DFT results

MACE-MPA-0 (machine-learned potential) gives a vanadium-for-Cr substitution in CrCuAl2 in No. 123 (1 in 8) a substitution energy of -0.3 eV.

vdW-DF2 predicts that the Ga3B2P3Sb2(11-20) surface in No. 160 (3.8 Å film) has an electron affinity of 4.2 eV.

r2SCAN predicts that a Fe-for-Zn substitution (next to 3 Se and 1 Te) in Zn5Se4Te in No. 8 (1 in 15) has a substitution energy of 1.2 eV.

HSE06 gives a neutral Ga vacancy (next to 4 P) in Ga8P5Sb3 in R3 (32-atom cell) a calculated widest gap near the Fermi level of 0.389 eV and a calculated gap between filled and empty levels of 0.000 eV.

r2SCAN+D3(BJ) predicts that a sheet of Hf3Zr2Se10 in No. 12 (1 layer) has an ionization energy of 5.9 eV.

PBEsol gives a Zr-for-Sc substitution in ScB4 in No. 127 (1 in 8) a density of states within about 0.4 eV of the Fermi level of 0.133 states/eV per atom.

PET-OMat-S (machine-learned potential) gives Cs2FeF6 in No. 164 (remark: without LO-TO splitting) a highest zone-center phonon frequency of 519 cm-1.

PBEsol gives a Be-for-Cu substitution (5-fold site) in mcbirneyite (Cu3V2O8) (1 in 6) (remark: doubtful) a substitution energy of -3.6 eV.

LDA predicts that the neutral S vacancy (site 3 of 6) in Zn7S6Se in No. 160 (42-atom cell, from the pure elements) (remark: doubtful: it includes the strain energy of another functional's geometry) has a formation energy of 4.4 eV.

PET-OMat-S (machine-learned potential) predicts that a Fe-for-Ta substitution (site 2 of 2) in 4H(b)-TaSe2 (1 in 12) (remark: doubtful: it includes the strain energy of another functional's geometry) has a substitution energy of 1.6 eV.

r2SCAN predicts that the wurtzite-stannite Ag2ZnGeS4(010) surface (13.9 Å film) has a calculated smallest direct gap of 1.461 eV. Measurements on bulk Ag2ZnGeS4 (tetragonal, I-42m) find a band gap of 2.5 eV.

r2SCAN predicts that a Bi-for-Se substitution in Zn3S2Se in No. 156 (1 in 4) (remark: doubtful: the moment doesn't fit the electron count, so bands are partly filled on this k-mesh) has a net spin moment of the cell of 0.776 μB and a largest spin moment on one atom of 0.247 μB.